Task: estimate the r2SCAN meta-GGA result for a (001)-oriented monoclinic CuF2 surface (film thickness 9.4 Å).
Answer: DOS within ~0.2 eV of E_F 0.731 states/eV per atom

Task: estimate the revPBE result for a (001)-oriented rocksalt LaAs surface (No. 225) (film thickness 12.2 Å) (remark: doubtful).
Answer: DOS within ~0.2 eV of E_F 0.067 states/eV per atom

Task: estimate the rev-vdW-DF2 result for a (100)-oriented TiNbP2 surface (No. 44) (film thickness 6.6 Å).
Answer: DOS within ~0.2 eV of E_F 0.982 states/eV per atom

Q: What does DFT-LDA give for a (010)-oriented NbMo5 surface (No. 65) (film thickness 20.0 Å)?
A: The DOS within ~0.2 eV of E_F is 0.655 states/eV per atom.

Q: What does r2SCAN+rVV10 give for eta-AuSn4 (No. 68)?
A: The DOS within ~0.2 eV of E_F is 0.403 states/eV per atom.

Task: estimate the DFT (PBEsol) result for a (10-10)-oriented Pt2Si surface (No. 189) (film thickness 22.5 Å).
Answer: DOS within ~0.2 eV of E_F 0.233 states/eV per atom

Q: What does r2SCAN meta-GGA give for the (11-20) surface of Hf3NbC4 (R-3m) (4.9 Å film)?
A: The DOS within ~0.2 eV of E_F is 0.395 states/eV per atom.

Task: estimate the BLYP result for the (0001) surface of Cu3Sn (P63/mmc) (8.5 Å film).
Answer: DOS within ~0.2 eV of E_F 0.302 states/eV per atom

Q: What does DFT (PBEsol) give for a (10-10)-oriented Ru2B3 surface (No. 194) (film thickness 5.0 Å)?
A: The DOS within ~0.2 eV of E_F is 0.462 states/eV per atom.

Task: estimate the PBE+D3(BJ) result for a two-dimensional crystal of MoReS4 (No. 6) (1-layer slab).
Answer: DOS within ~0.2 eV of E_F 0.505 states/eV per atom

Q: What does r2SCAN meta-GGA give for WMo2 (No. 63)?
A: The DOS within ~0.2 eV of E_F is 0.498 states/eV per atom.

Task: estimate the DFT (PBE) result for a (110)-oriented Ta2ReRu surface (No. 225) (film thickness 4.5 Å).
Answer: DOS within ~0.2 eV of E_F 0.732 states/eV per atom

Q: What does DFT-LDA give for MoP (No. 194)?
A: The DOS within ~0.2 eV of E_F is 0.421 states/eV per atom and the average v_F is 6.083 10⁵ m/s.

Task: estimate the PBE+SOC result for a (110)-oriented B2 RuAl surface (film thickness 4.2 Å).
Answer: DOS within ~0.2 eV of E_F 1.534 states/eV per atom

Task: estimate the DFT (PBEsol) result for a (110)-oriented slab of CoGa (about 12 Å thick, with titanium in place of the outermost gallium).
Answer: DOS within ~0.2 eV of E_F 0.829 states/eV per atom

Task: estimate the DFT-LDA result for a (11-20)-oriented L11 CuNi surface (film thickness 5.0 Å) (remark: doubtful).
Answer: DOS within ~0.2 eV of E_F 1.313 states/eV per atom